First-principles data

compound & case & theory & remark & mean effective coordination number of Ti & mean bond length of Ti [Å] & mean Bader charge of Ti [e] & mean change in the bond vectors far from the dopants [Å] \\
\hline
antipolar o-Hf0.5Zr0.5O2 (001) film (Pbca, freestanding, 6 cation layers thick) & indexed on a 10.0 × 5.2 × 5.1 Å cell, Hf and Zr in alternate planes, bare, doped with 1 Ti for Hf per 53 Å² cell, dopants in the middle layers & r²SCAN+rVV10 & not checked against measurements & 6.3 & 2.042 & 2.35 & 0.01 \\